First-principles data

CdGaAsS in No. 160; BEEF-vdW (remark: doubtful: the gap is so narrow that the bands may be inverted); electron effective mass: 0.03 m_e
Ca<sub>2</sub>AgPt<sub>3</sub> in No. 166; PET-OMat-S (machine-learned potential); formation energy: -0.78 eV/atom
Mg<sub>2</sub>Pb<sub>3</sub>S<sub>4</sub>Se in No. 160; HSE; density: 4.824 g/cm³; mean distance to the nearest neighbour: 2.617 Å; lattice constant a: 4.106 Å; lattice constant c: 62.07 Å; mean distance from the Pb site to its 4 nearest neighbours: 2.901 Å
CsRb3TeHI in Imm2, +4.5% shear strain between [100] and [010]; PBEsol+D3; energy relative to the unstrained cell: 1.721 meV/atom; shear stress: 0.303 GPa
alpha-BeO, +2% biaxial strain parallel to (10-10), zero out-of-plane strain; LDA (VWN); calculated smallest direct gap: 7.131 eV [measured: unstrained BeO (P63mc): band gap = 10.59 eV (ground-state structure, not zinc-blende; at Γ)]
VFeCoAl in No. 216; GGA-PBEsol; volume: 11.3 Å³/atom
ordered LaI<sub>0.5</sub>Br<sub>2.5</sub> in No. 8; SevenNet-l3i5+D3(BJ) (machine-learned potential); volume: 32.0 Å³/atom
ordered Ba<sub>2</sub>Zn<sub>0.5</sub>Cd<sub>0.5</sub> in No. 65, (001) in-plane biaxial strain of -1.5%; optB86b-vdW; calculated band gap: 0.00 eV